Computed values

an O vacancy near the interface of amorphous SiO2 on amorphous InGaZnO4 (model 2) (0.5 Å into the amorphous SiO2 from interface 2) was studied in HISS (remark: one site in one model; a metastable level in HSE06; includes a wider rearrangement of the stack; the same calculation in HSE06 missed its lab check), where its ε(+1/0) − E<sub>VBM</sub>, a-InGaZnO<sub>4</sub> equals 2.92 eV.
The reaction [C5H7O2]* + Mo(cht)(CO)3 → [C5H7O2]Mo(cht)(CO)2* + CO (Mo(cht)(CO)3 = tricarbonyl(cycloheptatriene)molybdenum) at a full inhibitor layer of acetylacetone (enol) (bound by Hacac + NH2* → C5H7O2* + NH3; 3.4 per nm²), less one molecule per cell, on a-Si<sub>3</sub>N<sub>4</sub> with 4.3 NH<sub>2</sub>/nm² and 4.3 NH/nm² (slab cell with a surface area of 1.16 nm²) was studied in r2SCAN+rVV10 (remark: not checked against measurements; its edge-sharing tetrahedra may be unusually reactive; one patch of a glass that a learned potential made; the slab has a lower form), where its ΔE, separated reactants → adsorbed products equals 0.30 eV and its reaction energy between isolated reactants and isolated products equals 0.48 eV.
Within scalar-relativistic LDA, an isolated neutral Mo–La atom pair (head-on approach along the lowest potential curve found, at the stated c.m. energy) (remark: not checked against measurements) is found to have a minimum internuclear distance at a collision energy of 1000 eV of 0.709 Å and a minimum internuclear distance at a collision energy of 3000 eV of 0.512 Å.
Within harmonic transition-state theory on RPBE//rev-vdW-DF2, the reaction Me-amd* + H2O* → HMe-amd* + OH* on Ru(10-11) (HMe-amd: N,N'-dimethylacetamidine, Me-amd: N,N'-dimethylacetamidinate) is found to have a log10(k<sub>f</sub>/s⁻¹) at 200 °C, per site at unit coverages of 5.3, a log10(k<sub>f</sub>/s⁻¹) at 300 °C, per site at unit coverages of 6.3, a log10(k<sub>f</sub>/s⁻¹) at 400 °C, per site at unit coverages of 7.0 and a log10 of the site-normalized backward rate constant in s⁻¹ at unit coverages, 300 °C of 6.7.
Within DFT-r2SCAN, an O atom (bonded to 3 In; 2.78 Å from the defect) at interstitial H (charge -1; as a hydroxyl; nearest metals Zn at 2.4 Å, Ga at 2.5 Å, Ga at 2.6 Å, In at 2.8 Å and Ga at 2.8 Å) in a-InGaZnO (In:Ga:Zn = 2:1:2) (remark: such values missed their lab check; a learned potential made the glass; the structure isn't a minimum in HSE06; it may ionize in a larger cell; metals trap two of the electrons, and in HSE06 such forms are almost never as stable as charge +1; includes a lasting rearrangement of the glass) is found to have a C_Q (e²qQ/h) of ¹⁷O of 5.29 MHz and an EFG asymmetry parameter η of 0.18.
One H2 molecule in amorphous-phase Si<sub>4</sub>O<sub>5</sub>N<sub>2</sub> (most favorable site in one cell, center to nearest glass atom 2.83 Å before insertion, shortest contact after insertion 2.67 Å for H–O) was studied in r2SCAN on r2SCAN+rVV10 geometries (remark: not checked against measurements; a learned potential made the glass), where its dissolution energy (referenced to the free gas, negative if favorable) equals -0.03 eV.
Within RPBE + transition-state theory with r2SCAN vibrations, the Ni adatom on Al-terminated CsCl-type NiAl(111) (ideal cut, lowest-energy termination) (remark: the same calculation in r2SCAN missed its lab check on pure metals' adatoms; this ideal face wouldn't be stable in equilibrium) is found to have a lg D<sub>defect</sub> (D in cm²/s, 300 °C) of -13.6.
A surface Ir atom (bonded to H and 9 Ir, and to Al of the adsorbate; 0.1 Å above the adsorbate-free surface's top heavy atom) beside reacted AlHMe2 (split into CH3Al (on Ir), H (on Ir) and CH3 (on Ir)) on adsorbate-free Ir (111) facet (at a coverage of 0.98/nm²) was studied in r2SCAN ΔSCF on r2SCAN+rVV10 geometries (remark: its lab check passed, but had no case like this; other products may be lower), where its Ir 4f7/2 binding energy (referenced to the Fermi level, calibrated to one measured line) equals 60.70 eV, its binding energy offset of the iridium 4f7/2 photoemission peak from the substrate's own peak equals -0.11 eV, its initial-state term of ΔE<sub>B</sub>(Ir 4f7/2) relative to the substrate line equals -0.33 eV and its screening component of the substrate-referenced iridium 4f7/2 binding-energy shift equals 0.22 eV.
Within DFT-r2SCAN, an In atom (with a share of the trapped electrons; neighbours O at 2.22, 2.32 and 2.52 Å; nearest metal Zn at 3.06 Å; 3.89 Å from the defect) at interstitial H (charge -1; as a hydroxyl; nearest metals Zn at 2.4 Å, Ga at 2.4 Å, Ga at 2.8 Å, Ga at 3.4 Å and Ga at 3.6 Å) in a-InGaZnO<sub>4</sub> model prepared by cooling at 270 K/ps (remark: such values missed their lab check, which had only other elements; a learned potential made the glass; metals trap two of the electrons, and in HSE06 such forms are almost never as stable as charge +1; includes a lasting rearrangement of the glass) is found to have a C_Q (e²qQ/h) of ¹¹⁵In of -266 MHz and an EFG asymmetry parameter η of 0.51.
Within PBE0-D3(BJ), the gas-phase reaction GaH2(iBu) → GaH2 + iBu is found to have a Ga-C bond length to the leaving ligand in the reactant of 1.965 Å, a total Mayer-Wiberg bond order to the leaving ligand of 0.91, a compliance-based force constant of the bond that breaks of 223 N/m, a Bader fragment charge of the leaving ligand before dissociation of -0.39 e and an electronic dissociation energy to frozen fragments of 342 kJ/mol.
The (110) surface plane of Rh<sub>2</sub>Si (rhodium silicide) (Pnma) (outer planes as cut: Rh/Rh/Si/Si at depths of 0.0/0.4/0.6/0.8 Å, axes: 5.5 × 3.9 × 7.4 Å) was studied in r2SCAN+rVV10//rev-vdW-DF2 (remark: not checked against measurements), where its surface energy per unit area equals 2.62 J/m2.
Within rev-vdW-DF2//r2SCAN+rVV10, the reaction AlMe3 → C3H8Al* + H* (by C-H scission; AlMe3 = trimethylaluminium) on bare W(110) (1.13 nm² cell) (remark: not checked against measurements) is found to have a ΔE, separated reactants → adsorbed products of -2.32 eV.